Simulation summary

bare W(110) versus amorphous Al2O3 with 7.2 OH per nm², initial uptake of tetrakis(dimethylamido)hafnium after the inhibitor bis(dimethylamino)dimethylsilane (100 Pa; a layer with a one-molecule gap in each cell wherever it stays), precursor at 10 Pa; transition-state theory on optB88-vdW//r²SCAN+rVV10 (no better than guessing on published processes) (remark: r2SCAN+rVV10 missed its lab check on sticking probabilities; first steps on ideal surfaces, not a film's selectivity; one patch of a glass that a learned potential made; the slab has a lower form; this approach missed its lab check on selectivity; uptake on W(110) may be too high); orders of magnitude by which uptake on W(110) is faster than on Al2O3 at 150 °C 0.0